Simulation summary

Crystal & Case & Method & Remark & Log10 of the uptake rate on Ru(0001) over that on SiO2 (150 °C) & Log10 of the uptake rate on Ru(0001) over that on SiO2 (250 °C) & Log10 of the uptake rate on Ru(0001) over that on SiO2 (350 °C) \\
\hline
clean Ru(0001) vs. amorphous SiO₂ with 4.1 OH/nm² & initial uptake of (diisopropylamino)silane with no inhibitor, precursor pressure at the surface 10 Pa & transition-state theory on optB88-vdW//r2SCAN+rVV10 (no better than guessing on published processes) & r2SCAN+rVV10 missed its lab check on sticking probabilities; first steps on ideal surfaces, not a film's selectivity; one patch of a glass that a learned potential made; the reference surface relaxed to a lower form; the slab has a lower form; this approach missed its lab check on selectivity; uptake on Ru(0001) may be too high & 0.0 & 0.0 & 0.1 \\